First-principles data

Ru(0001) with 6.0 Cl/nm² on the terrace, etch step *RuO3 + *Cl → RuO3Cl(g) (the Ru is an adatom, and takes Cl from the terrace), 1.01 nm² surface cell | r²SCAN+rVV10 (remark: the saddle may be that of another motion) | Bader charge of the reacting Cl atom at the transition state: -0.48 e
bare Mo(110), reaction MoO2Cl2 → MoO2Cl* + Cl* at a full inhibitor layer of HCOOH (bound by HCOOH → CHO2* + ½ H2; 7.2 per nm²), less one molecule per cell,, 1.54 nm² cell | r²SCAN+rVV10 | Bader charge of the reacting Cl atom at the transition state: -0.63 e